With r²SCAN, we obtain for pyrite-type GeN2 a lowest optical phonon at the zone centre (negative if imaginary) of 222.6 cm⁻¹, a mean lattice thermal conductivity at 300 K of 78.88 W/(m K) and a mean lattice thermal conductivity at 300 K with a single isotope of each element of 88.17 W/(m K).

Calculations on CdZn5Te6 (space group R3m) with PET-OMat-S+D3(BJ) (machine-learned potential) yield a lowest optical phonon at the zone centre (negative if imaginary) of 21.67 cm⁻¹, a mean lattice thermal conductivity at 300 K of 4.547 W/(m K), a lattice thermal conductivity across the c axis at 300 K of 5.141 W/(m K), a lattice thermal conductivity along the c axis at 300 K of 3.358 W/(m K) and a mean lattice thermal conductivity at 300 K with a single isotope of each element of 4.648 W/(m K).